First-principles data

ScVGe (P4/nmm); DFT-r2SCAN; energy of formation: -0.69 eV per atom
YCo$_3$Ga$_2$ (Cmmm); DFT-r2SCAN; energy of formation: -0.29 eV per atom
C$_{18}$H$_{18}$O$_2$ (P-1); r²SCAN+rVV10; energy of formation: -0.13 eV per atom
WZnAl$_2$ (I4/mmm); DFT-r2SCAN; energy of formation: -0.15 eV per atom
C11H9N3O2S (P21); r²SCAN+rVV10; energy of formation: 0.02 eV per atom
BaMnV$_2$O$_8$ (C2/m); r²SCAN+U; energy of formation: -2.50 eV per atom
Tl$_3$InF$_4$ (Pmn2$_1$); r²SCAN+rVV10; energy of formation: -1.90 eV per atom
CaIrGa$_6$ (P4/mmm); DFT-r2SCAN; energy of formation: -0.45 eV per atom
SrAlSn3 (I4mm); DFT-r2SCAN; energy of formation: -0.26 eV per atom
Pa$_2$O$_4$S (R-3m); DFT-r2SCAN; energy of formation: -3.44 eV per atom
KYbPS$_4$ (Pnma); r²SCAN+rVV10; energy of formation: -1.31 eV per atom
(H$_3$O)Ag(HSO$_4$)$_2$ (P2$_1$/c); r²SCAN+rVV10; energy of formation: -1.18 eV per atom
Sc$_2$Ga$_5$Al (Pbam); DFT-r2SCAN; energy of formation: -0.51 eV per atom
BaPTe3 (P21/c); r²SCAN+rVV10; energy of formation: -0.86 eV per atom
ZnTiTeO$_6$ (P-31c); DFT-r2SCAN; energy of formation: -1.90 eV per atom
C$_{12}$H$_{10}$Cl$_2$N$_2$ (P2$_1$/c); r²SCAN+rVV10; energy of formation: -0.06 eV per atom
Hf$_4$SnC$_2$Sb (P-6m2); DFT-r2SCAN; energy of formation: -0.83 eV per atom
BaSrCa$_2$Pd (P4/mmm); DFT-r2SCAN; energy of formation: -0.29 eV per atom
MgSbO2Br (P21/m); r²SCAN+rVV10; energy of formation: -1.87 eV per atom
MgSO$_4$ (F-43m); DFT-r2SCAN; energy of formation: -2.04 eV per atom [measured: MgSO4 (phase not stated): formation enthalpy -1278 kJ/mol (298 K)]
Cs$_2$Nb$_4$O$_{11}$ (Imma); DFT-r2SCAN; energy of formation: -2.85 eV per atom
Ti$_{11}$Fe$_4$Zn$_9$ (Cmmm); DFT-r2SCAN; energy of formation: -0.21 eV per atom
YCu4P3 (P4/nmm); DFT-r2SCAN; energy of formation: -0.51 eV per atom
CaLaAgFeO6 (P1); r²SCAN+U; energy of formation: -2.10 eV per atom
K2ZnSnBr6 (R3); r²SCAN+rVV10; energy of formation: -1.29 eV per atom
Nb$_8$Ir (I4/mmm); DFT-r2SCAN; energy of formation: -0.20 eV per atom
Sc2Ni2Ga3 (C2/m); DFT-r2SCAN; energy of formation: -0.63 eV per atom
SrPbZn₂O₂S₂ (P3m1, no. 156); DFT-r2SCAN; energy of formation: -1.56 eV per atom
Ba$_6$RhSb$_2$ (P-62m); r²SCAN+rVV10; energy of formation: -0.77 eV per atom
K2MnGeCl6 (P-1); r²SCAN+U+rVV10; energy of formation: -1.66 eV per atom
CaFe$_2$In$_3$ (Cmcm); DFT-r2SCAN; energy of formation: -0.03 eV per atom
Sc$_2$TaC$_2$ (C2/c); DFT-r2SCAN; energy of formation: -0.72 eV per atom